At the rev-vdW-DF2 level, the reaction Cu(acac)2* + O* → Cu(acac)* + CH3C(O)2CHC(CH3)O* on Cu(111) (acac: acetylacetonate) (remark: the saddle is only one stage's, and another may be higher; DFT didn't follow the whole path) shows a transition-state Cu–O bond length for the bond being broken of 2.85 Å, a r(C···O) of the newly forming bond in the transition structure of 1.44 Å, a rigid-slab imaginary frequency at the first-order saddle point, given as a positive number of 39 1/cm, a net adsorbate charge at the transition state from Bader analysis of -1.72 e and a ZPVE correction to the forward barrier height of 0.00 eV.
According to rev-vdW-DF2, the reaction Cu(hfac)(vtms)* → Cu(vtms)* + hfac* on Al-terminated θ-CuAl2(001) (hfac: hexafluoroacetylacetonate, vtms: vinyltrimethylsilane, SiC5H12) (remark: the barrier may be too low, as DFT didn't follow the whole path; it probably has a faster way to split) has a transition-state Cu–O bond length for the bond being broken of 2.53 Å, a rigid-slab imaginary frequency at the first-order saddle point, given as a positive number of 41 1/cm, a net adsorbate charge at the transition state from Bader analysis of -2.74 e and a ZPVE correction to the forward barrier height of -0.02 eV.